Calculated properties

LDA predicts that MoS₃SeW (C2/m) has a hole mass (harmonic mean over directions) of 0.792 m_e.
GGA-PBEsol predicts that MgPb₃S₄ (R3̄m) (remark: doubtful: the gap is so narrow that the bands may be inverted) has a hole mass (harmonic mean over directions) of 0.179 m_e.
r²SCAN gives Al₆As₂PSb₃ (Cm) (remark: doubtful) a hole mass (harmonic mean over directions) of 0.246 m_e.
vdW-DF-cx predicts that a 2D sheet of Cl₆Cu₂Sn (R3̄) (layer count 1) (remark: doubtful) has a hole mass (harmonic mean over directions) of 2.405 m_e.
TM gives CdO₃Sb (R3) a hole mass (harmonic mean over directions) of 2.085 m_e.
r²SCAN+D3(BJ) gives a 2D sheet of HfS₅Se₃Sn₃ (Pm) (2 layers thick) a hole mass (harmonic mean over directions) of 0.324 m_e.
LAK gives GeMg₂O₈SiZn₂ (Cm) (remark: doubtful) a hole mass (harmonic mean over directions) of 3.380 m_e.
r²SCAN+rVV10 gives Ti3Fe2Ru4Si3 (Imm2) a hole mass (harmonic mean over directions) of 0.280 m_e and an energy of mixing from TiFe2Si and TiRu2Si in the Fm-3m structure of 33.14 meV/atom.
SCAN gives K2NaLiTe2 (P-4m2) (remark: doubtful) a hole mass (harmonic mean over directions) of 0.763 m_e.
GGA-PBEsol gives Ag₂S₂Se₂SiZn (P1) a hole mass (harmonic mean over directions) of 0.984 m_e.
r²SCAN gives CdPb₄S₅ (I4/m) a hole mass (harmonic mean over directions) of 0.356 m_e.
GGA-PBEsol predicts that Mg₆S₅Se (Pm) has a hole mass (harmonic mean over directions) of 0.800 m_e and an energy of mixing from MgSe and MgS in the R3m structure of 4.329 meV/atom.
WC predicts that BiInPd₂Ti₂ (I4̄2d) has a hole mass (harmonic mean over directions) of 0.978 m_e.
GGA-PBEsol predicts that Cs₃F₆Ga (R3̄) (remark: doubtful) has a hole mass (harmonic mean over directions) of 5.194 m_e.
HISS gives Cd₄HgS₄Te (Cm) (remark: doubtful) a hole mass (harmonic mean over directions) of 0.494 m_e.
WC predicts that HfO₈SiSn₂ (Immm) has a hole mass (harmonic mean over directions) of 1.637 m_e.